Simulation summary

bare In0.5Ga0.5As(110), surface Ga atom (bonded to 3 As, and to 2 O of the adsorbate; 2.1 Å below the adsorbate-free surface's top heavy atom) beside reacted O3 (split into O2 (on As and Ga) and O (on As and Ga)), coverage 0.69 per nm² by PBEsol ΔSCF on r2SCAN+rVV10 geometries (remark: its lab check passed, but had no case like this; the alloy is an ordered stand-in; other products may be lower) => ΔBE(Ga 2p3/2) vs. the substrate peak 0.08 eV
bare (010) face of beta-Ga2O3, surface Ga atom (bonded to 3 O, and to Cl of the adsorbate; 0.2 Å below the adsorbate-free surface's top heavy atom) beside intact adsorbed SiMe3Cl, θ = 0.73 nm⁻² by HSE06 ΔSCF on r2SCAN+rVV10 geometries (remark: its lab check passed, but had no case like this; the surface is metastable, as it has a lower form; at best metastable, as a reacted form is lower) => ΔBE(Ga 2p3/2) vs. the substrate peak 0.23 eV
clean (10-10)-oriented GaN surface, surface Ga atom (bonded to 3 N, and to N of the adsorbate; level with the adsorbate-free surface's top heavy atom) beside intact adsorbed SiMe3(NMe2), θ = 1.01 nm⁻² by HSE06 ΔSCF on r2SCAN+rVV10 geometries (remark: its lab check passed, but had no case like this; at best metastable, as a reacted form is lower) => ΔBE(Ga 2p3/2) vs. the substrate peak 0.32 eV
hydroxylated rutile-phase SnO2(110) with 4.7 on-top OH and 4.7 bridging OH per square nanometre, Ga atom (in C2H6Ga; bonded to 2 C, and to 2 O of the surface) of the adsorbed product of the step O-H* + GaMe3 → O-GaMe2* + CH4, θ = 0.78 nm⁻² by HSE06 ΔSCF on r2SCAN+rVV10 geometries (remark: not checked against measurements; the product may have lower forms) => ΔBE(Ga 2p3/2) relative to Ga bonded to 3 C in GaMe3(g) -0.82 eV
bare GaAs(110), Ga atom (in C4H10Ga; bonded to 2 C, and to 2 As of the surface) of reacted GaEt3 (split into C4H10Ga (on As) and C2H5 (on Ga)), coverage 0.74 per nm² by PBEsol ΔSCF on r2SCAN+rVV10 geometries (remark: not checked against measurements; other products may be lower) => Ga 2p3/2 CLS relative to gas-phase GaEt3 reference (Ga bonded to 3 C) -1.03 eV
α-quartz SiO2(10-10) carrying 7.6 nm⁻² of vicinal silanols, Ga atom (bonded to 3 C, and to O of the surface) of intact adsorbed GaMe3, θ = 0.76 nm⁻² by PBEsol ΔSCF on r2SCAN+rVV10 geometries (remark: not checked against measurements) => ΔBE(Ga 2p3/2) relative to Ga bonded to 3 C in GaMe3(g) -1.17 eV
amorphous InGaZnO4 with 6.9 OH groups/nm², Ga atom (in C2H5Ga; bonded to C, and to 3 O of the surface) of the adsorbed product of the step O-H* + O-GaEt2* → (O)2GaEt* + C2H6 (earlier: GaEt3 binds at O-H and loses Et as C2H6), θ = 0.86 nm⁻² by r2SCAN ΔSCF on r2SCAN+rVV10 geometries (remark: not checked against measurements; one small patch, and a learned potential made the glass; the surface is metastable, as it has a lower form; the product may have lower forms) => Ga 2p3/2 CLS relative to gas-phase GaEt3 reference (Ga bonded to 3 C) -0.66 eV, initial-state part of the Ga 2p3/2 shift (relative to Ga bonded to 3 C in gaseous GaEt3) 0.03 eV, final-state (screening) part of the Ga 2p3/2 shift (relative to Ga bonded to 3 C in gaseous GaEt3) -0.69 eV